Calculated properties

| Compound | Symmetry | Case | Method | Result |
|---|---|---|---|---|
| gamma-calcium orthosilicate | Pnma | +2% biaxial (100) strain at constant perpendicular cell length | PET-OMat-S (machine-learned potential) | energy relative to the unstrained cell 7.515 meV/atom; mean in-plane stress, positive in tension 4.054 GPa |
| Zn2SSe | P-4m2 | -1.2% uniaxial strain along [001] | PBE | energy relative to the unstrained cell 0.510 meV/atom; uniaxial stress, positive in tension -0.606 GPa |